r2SCAN meta-GGA predicts that Si2CTe(001) (P-421m, #113) has an ionization potential of 5.5 eV.
r2SCAN meta-GGA gives the (100) surface of MoIr2 (Pmmn) a surface energy of 2.6 J/m².
HSE06+D3, of the electrons alone, at long wavelengths gives RhTeI (R3m) a birefringence of 0.786 and a refractive index of 3.464.
r2SCAN+rVV10 gives Mg2ScS3(01-13) (P-3m1, #164) a work function of 2.8 eV.
DFT (PBEsol) gives TiVC2(001) (I41/amd, #141) a surface energy of 1.6 J/m².
DFT (PBEsol) gives Fe2NiPd (P4/mmm, #123) a phonon-limited resistivity at 300 K along the best direction of 2.25 μΩ cm, a mean spin polarisation of a current that phonons alone scatter of 85 %, a size of the mean spin polarisation of a current that phonons alone scatter of 85 % and a largest spin polarisation along any direction of a current that phonons alone scatter of 86 %.
BSE on r2SCAN predicts that (NO)(PF5)(PF6) (P1, #1) has a linear dichroism of the O K edge of 15.36 Mb and a depth of the O K edge's first peak under the conduction band by the Bethe-Salpeter equation of 8.0 eV.
r2SCAN meta-GGA predicts that TbCoIn5 (P4/mmm, #123) has an energy of formation of -0.3 eV per atom.
r2SCAN+U predicts that dinickel orthosilicate spinel (temperature: 300) (remark: without scattering by spins) has a lattice thermal conductivity in its best direction at 300 K by the Boltzmann equation in r2SCAN+U of 28.15 W/(m K), a mean lattice thermal conductivity with one isotope of each element at 300 K by the Boltzmann equation in r2SCAN+U of 28.90 W/(m K), a lattice thermal conductivity along a at 300 K by the Boltzmann equation in r2SCAN+U of 28.15 W/(m K), a lattice thermal conductivity along b at 300 K by the Boltzmann equation in r2SCAN+U of 28.15 W/(m K) and a lattice thermal conductivity along c at 300 K by the Boltzmann equation in r2SCAN+U of 28.15 W/(m K).
r2SCAN, from the Fermi surface gives B19 WIr (Pmma, #51) a mean plasma frequency of 6.58 eV.
r2SCAN meta-GGA gives Mg2Al2O5 (P-3m1, #164) a shear modulus of 71 GPa and a Young's modulus of 171 GPa.
Boltzmann equation in r2SCAN+U predicts that LuTiO3 (Pnma, #62) (remark: without scattering by spins) has a ratio of the best direction's lattice thermal conductivity to the worst's at 300 K by the Boltzmann equation in r2SCAN+U of 1.24, a lattice thermal conductivity in its worst direction at 300 K by the Boltzmann equation in r2SCAN+U of 4.09 W/(m K) and a mean lattice thermal conductivity in r2SCAN+U at 300 K of 4.49 W/(m K).
r2SCAN meta-GGA gives CsPt9CuSiAs2 (Amm2) a volume of 18 Å³ per atom.
r2SCAN meta-GGA gives Mn2Fe3Al3 (C2/m, #12) a density of 5.81 g/cm³, an energy above competing phases of 55 meV/atom, a cohesive energy of 4.11 eV/atom and a states at Fermi level of 0.52 per eV per atom.
r2SCAN meta-GGA predicts that a (101)-oriented surface of argentic oxide (AgO) (P42/m, #84) has a surface energy of 0.7 J/m².
r2SCAN meta-GGA predicts that MoNiB2 (Pnma, #62) has a shear modulus of 161 GPa and a Young's modulus of 411 GPa.
r2SCAN meta-GGA predicts that CsKMgBr2Cl2 (Pmc21, #26) has a volume of 32 Å³ per atom.
Boltzmann equation in r2SCAN gives Rb6Cr7Te10 (Amm2, #38) (temperature: 300) (remark: without scattering by spins) a mean lattice thermal conductivity at 300 K by the Boltzmann equation in r2SCAN of 0.28 W/(m K), a lattice thermal conductivity in its worst direction at 300 K by the Boltzmann equation in r2SCAN of 0.19 W/(m K) and a ratio of the best direction's lattice thermal conductivity to the worst's at 300 K by the Boltzmann equation in r2SCAN of 1.77.
r2SCAN meta-GGA gives rubidium disilicate (Rb2Si2O5) (P21/c, #14) a density of 3.27 g/cm³, an energy above competing phases of -13 meV/atom and a cohesive energy of 5.51 eV/atom. Experimentally, Rb2Si2O5 (amorphous) has a density of 3.275 g/cm³.
G0W0 from r2SCAN gives lead metatantalate (PbTa2O6) (P4/mmm, #123) a complexity factor of the electrons by G0W0 of 2.7, an electron mass by G0W0, in the lightest direction of 0.32 mₑ, an electron mass by G0W0, in the heaviest direction of 14.7 mₑ, an assured complexity factor of the electrons by G0W0 of 2.7 and an assured density-of-states mass of the electrons by G0W0 of 0.92 mₑ.
r2SCAN meta-GGA predicts that the (001) surface of Ni15Zn4As (P4/mmm) has a surface energy of 1.6 J/m².
r2SCAN meta-GGA predicts that V3Mo3C5 (Cm, #8) has a shear modulus of 162 GPa and a Young's modulus of 401 GPa.
r2SCAN meta-GGA predicts that NaAu3Hf2O6 (C2/m, #12) has a shear modulus of 37 GPa and a Young's modulus of 99 GPa.
r2SCAN+rVV10 predicts that CoSc2Ta3O6F12 (P-3, #147) has a volume of 14 Å³ per atom.